Simulation summary

the reaction COOH* → CO2* + H* on W(110) by r2SCAN+rVV10//rev-vdW-DF2 (remark: the same calculation in rev-vdW-DF2 missed its lab check) → forward activation barrier from the adsorbed reactant 0.72 eV
gas-phase reaction CH3CH(CH3)NCHCHNC(CH2)CH3 → CH3CHNCHCHNC(CH2)CH3 + CH3 by a collision-limit estimate on ωB97M-V//PBE0-D3(BJ) with Lindemann falloff (remark: not checked against measurements) → common logarithm of an upper bound to k in s⁻¹ at 300 °C, N$_2$ bath gas at 100 Pa -8.0
SiH$_2$I$_2$ + HI → SiHI$_3$ + H$_2$ (gas-phase protonolysis) by PBE0-D3(BJ)//ωB97X-D3(BJ) (remark: the same calculation in ωB97M-V missed its lab check on activation energies) → ΔH‡(298 K) relative to separated reactants on the singlet surface 135.2 kJ mol⁻¹
decomposition of adsorbed SiClI to adsorbed SiI and adsorbed Cl on the silicon-terminated (10-11) face of hexagonal MoSi$_2$ by optB88-vdW//rev-vdW-DF2 (remark: not checked against measurements; the surface itself rearranges) → ΔE$_r$ (each adsorbed species calculated separately) -0.34 eV
atomic I adsorbed on Sc/Si-terminated ScSi(010) (axes c < a < b) by RPBE//rev-vdW-DF2 (remark: the same calculation in rev-vdW-DF2 missed its lab check on binding energies; the program warned about an electronic state) → harmonic ΔG$_{ads}$ at 200 °C, 10 Pa -2.46 eV, harmonic ΔG$_{ads}$ at 300 °C, 10 Pa -2.26 eV, harmonic ΔG$_{ads}$ at 400 °C, 10 Pa -2.06 eV
ZnInGaO4 (space group R3m), Mg on Ga's site, ordered model, charge -1, no free-carrier scattering, 1e20 defects/cm³ by r2SCAN + T-matrix and Boltzmann transport (remark: this method missed its lab check on dopants that give free carriers; the real, disordered material conducts heat much less well) → average inverse relaxation time for phonon-defect scattering at 0.5 THz (mass term only) 0.0024 ns⁻¹, average inverse relaxation time for phonon-defect scattering at 1 THz (mass term only) 0.036 ns⁻¹, average inverse relaxation time for phonon-defect scattering at 1.5 THz (mass term only) 0.18 ns⁻¹, average inverse relaxation time for phonon-defect scattering at 2 THz (mass term only) 0.51 ns⁻¹, average inverse relaxation time for phonon-defect scattering at 3 THz (mass term only) 0.91 ns⁻¹, average inverse relaxation time for phonon-defect scattering at 4 THz (mass term only) 3.0 ns⁻¹
otherwise H-covered Si(111), band of the umbrella of GeH3 bonded to Si (one mode per cell) at the reacting site after the step GeH4(g) → GeH3* + H* (at two neighbouring top atoms (bare Si and bare Si)), 1.2 nm² cell by r2SCAN+rVV10 (remark: the product may have lower forms) → vibrational frequency in the harmonic approximation 776 cm^-1, harmonic freq. (deuterated, H → D) 557 cm^-1
α-quartz SiO2 (space group P3221), Ga on Si's site, net spin 1 μB at charge 0 and 0 μB at charge -1 by HISS (remark: such values missed their lab check) → vertical PL energy, conduction band electron captured by the defect at q = 0 5.10 eV, vertical defect-to-conduction-band transition energy, initial charge -1 8.37 eV, vertical optical emission energy, defect to valence band, charge -1 before capture 0.61 eV, vertical photoionization energy for hole emission from charge state 0 3.87 eV
the (-301) twin boundary in monoclinic HfO2 by r2SCAN meta-GGA (remark: a lower structure may exist) → r$_{min}$(Hf–Hf) 3.14 Å, minimum interatomic distance between Hf and O 1.96 Å, r$_{min}$(O–O) 2.43 Å
clean Mo(110), reaction Mo(CO)6 → Mo(CO)6* (between the inhibitors) at a full inhibitor layer of pyridine (bound by pyridine → C5H4N* + ½ H2; 4.6 per nm²), less one molecule per cell,, 1.54 nm² surface unit cell, gas-phase pressure of 10 Pa by transition-state theory on rev-vdW-DF2//r2SCAN+rVV10 (remark: not checked against measurements; from a constrained structure, not a true saddle; other bonds change too; the product can fall back, so it assumes a further step that takes 1 s; the top may be a constrained point on the way into the layer; with estimated vibrations) → log10 of the net rate per site in s⁻¹ at 150 °C, for this reaction in the absence of competing ones -0.4, log10 of the net rate per site in s⁻¹ at 250 °C, for this reaction in the absence of competing ones -0.7, log10 of the net rate per site in s⁻¹ at 350 °C, for this reaction in the absence of competing ones -1.9
otherwise H-terminated GaN(0001), reaction NH3(g) + C2H5* → NH2* + C2H6(g) (exchange with a surface group; the molecule's H atom bonds to the surface group's C atom, and the rest of the molecule stays on the surface) at a surface Ga atom, H on 3 of every 4 surface atoms, including a neighbouring Ga, 1.05 nm² slab cell by RPBE//r2SCAN+rVV10 (remark: not checked against measurements) → barrier height referenced to the adsorbed state 1.83 eV, relative energy of the transition state (zero = separated reactants) 0.67 eV, reverse barrier from the adsorbed products 1.27 eV
ordered Hf$_{0.5}$Zr$_{0.5}$O$_2$ (space group No. 7), N incorporated on the O sublattice (N$_{O}$), alloy with ordered site occupancies, energetically preferred defect structure taken separately for each charge by HSE06 hybrid DFT (remark: the supercell may bias an open shell's anisotropy; not checked against measurements) → sensitivity of the defect formation energy to biaxial tensile strain in the (001) plane, charge state +2, electron chemical potential at the VBM -90 meV/%, formation energy change per unit tensile strain under [100] uniaxial stress, q = +2, E$_F$ at the valence band maximum -26 meV/%